According to PET-OMat-S (machine-learned potential), the (101) surface of Ti2VGe2 (P4/mbm) (10.8 Å film) has a surface energy of 2.00 J/m². According to HSE06, the (110) facet of Ta-Mo-Pd compound Ta2MoPd (P4/mmm) (4.6 Å film) (remark: doubtful: it includes the strain energy of another functional's geometry) has a surface energy of 2.30 J/m².